formula; case; method; remark; result
InGaZnO4 (amorphous); reaction Zn-O + H2 → Zn-H + H-O of one molecule with one Zn-O bond, at the bond with the lowest transition state found; PBE0-D3(BJ) on r2SCAN+rVV10 geometries; "barely checked against measurements; a learned potential made the glass; probably about 0.2 eV too low, to judge by coupled cluster on molecules; the search is unsure in glasses with a metal; reducing the cations instead may be far more favourable"; ΔE‡ relative to the molecule's lowest minimum beside the bond 1.02 eV
the reaction Ni(CH2CHCH2)(Cp)* → Ni(cyclo[CCHCHCHCH])(CH2CHCH2)* + H* on Al/Ni-terminated NiAl(110) precovered with 12.8 Al per nm²; 0.94 nm² cell; r2SCAN+rVV10//rev-vdW-DF2; "this method puts whole depositions too far uphill; the surface itself rearranges; an adsorbate's ring lies on the surface, and has nearly left its metal; an adsorbed state may be short-lived"; reaction energy with each species adsorbed separately 0.05 eV